Computed values

Crystal & Symmetry & System & Method & Remark & Result \\
\hline
amorphous SiO2 with 4.1 OH per nm² & - & band of the bend of SiH bonded to two Cl and O (mixed with the skeletal bend at SiH bonded to two Cl and O; the higher in wavenumber of 2 such; one mode per cell) at the reacting site after the step O-H* + SiHCl3 → O-SiHCl2* + HCl, 1.5 nm² cell & r2SCAN+rVV10 & such values missed their lab check in r2SCAN+rVV10; one small patch, and a learned potential made the glass; the product may have lower forms & ω_harm 848 cm-1 \\
silicon (001) (clean, 2x1 reconstruction) & - & band of the antisymmetric Si-H stretch of SiH2 bonded to C and Si (one mode per cell) at the reacting site after the step Si2H6(g) → Si2H5* + H* (at the two atoms of one dimer (bare Si and bare C)), cell area 2.4 nm² & PBEsol & the product may have lower forms & ω_harm 2121 cm-1 \\
monoclinic HfO₂ & - & Ti-O pair (Ti(Hf)–Oᵢ), charge +2, C1 symmetry, local vibrational mode: the only one & r2SCAN & its lab check passed, but had no case like this; may lie within the host's longitudinal optical band & harmonic vibrational wavenumber 852 cm-1; ω_harm (¹⁶O→¹⁸O at defect O) 829 cm-1 \\
4H-SiC & #186 & C-C pair (C(Si)–Cᵢ), 4H polytype, charge +2, Cs symmetry, local vibrational mode: the 2nd highest of 5 & PBEsol at r2SCAN's lattice & - & harmonic vibrational wavenumber 1192 cm-1 \\
bare Ru(0001) & - & band of the C-H stretch of CH bonded to two C and Ru (the lower in wavenumber of 2 such; 2 modes per cell) at the reacting site after the step aniline → NHPh* + H* (aniline dissociates at a bond to H), 1.0 nm² cell & r2SCAN+rVV10 & such values missed their lab check in r2SCAN+rVV10; the product may have lower forms & harmonic vibrational frequency (intensity-weighted average) 3065 cm-1; anharmonic frequency (Morse estimate) 2930 cm-1; ω_harm (D in place of H) 2260 cm-1 \\
β-Si3N4(0001) with 6.0 NH2 and 6.0 NH per nm² & - & band of the N-H stretch of weakly hydrogen-bonded NH bonded to two Si (2 modes per cell) at the reacting site before the step N-H* + Si(nPr)Cl3 → N-Si(nPr)Cl2* + HCl, 1.5 nm² cell & rev-vdW-DF2 & such values missed their lab check in r2SCAN+rVV10 & harmonic vibrational frequency (intensity-weighted average) 3260 cm-1 \\
(110)-oriented germanium with hydrogen surface termination outside the reaction site & - & band of the twist of SiH2 bonded to C and Ge (mixed with the rock of CH3 bonded to Si; one mode per cell) at the reacting site after the step SiH3CH3(g) → SiH2CH3* + H* (at two bonded surface atoms (bare Ge and bare Ge)), cell area 1.4 nm² & rev-vdW-DF2 & the product may have lower forms & ω_harm 579 cm-1 \\
gaseous GaBr2⁺ & - & singlet, cation of: gallium dibromide & ωB97X-D3(BJ) & - & harmonic wavenumber of normal mode 1 of 4 in order of increasing frequency 88 cm-1; harmonic wavenumber of normal mode 2 of 4 in order of increasing frequency 92 cm-1; harmonic wavenumber of normal mode 3 of 4 in order of increasing frequency 266 cm-1; harmonic wavenumber of normal mode 4 of 4 in order of increasing frequency 486 cm-1 \\
hydroxylated α-Al₂O₃(0001) with a bridging OH density of 15.3 nm⁻² & - & band of the O-H stretch of hydrogen-bonded OH bonded to two Al (2 modes per cell) at the reacting site before the step O-H* + MoOCl4 → O-MoOCl3* + HCl, cell area 1.4 nm² & PBEsol & such values missed their lab check in r2SCAN+rVV10 & harmonic vibrational frequency (intensity-weighted average) 3402 cm-1 \\
hydroxylated MgO(111), with 13.1 bridging OH per nm² & - & band of the symmetric Si-C stretch of CH3 bonded to Si (one mode per cell) at the reacting site after the step O-H* + SiMe3(NMe2) → O-SiMe3* + HNMe2, cell area 0.9 nm² & rev-vdW-DF2 & such values missed their lab check in r2SCAN+rVV10; the product may have lower forms & ω_harm 595 cm-1 \\
cubic Y₂O₃ & #206 & Al-Si pair (Al(Y)–Si(Y)), charge -1, C1 symmetry, local vibrational mode: the 2nd highest of 5 found about its light atoms & PBEsol at r2SCAN's lattice & its lab check passed, but had no case like this; the structure may be metastable in r2SCAN & harmonic vibrational wavenumber 649 cm-1 \\
monoclinic Ga₂O₃ & - & Sn-H pair (Sn(Ga)–Hᵢ), charge 0, at a 6-fold site of Ga, Cs symmetry, local vibrational mode: the 3rd highest of 3, a bend or wag of H across its bonds to Ga and Ga & HSE06 at r2SCAN's lattice & - & harmonic vibrational wavenumber 1049 cm-1 \\